DFT results

| Formula | Case | Functional | Calculated max. energy gap near EF [eV] | Calculated HOMO-LUMO energy gap ΔEHL [eV] |
|---|---|---|---|---|
| Pt2STe3 | nanosheet | sX-LDA | 0.435 | 0.435 |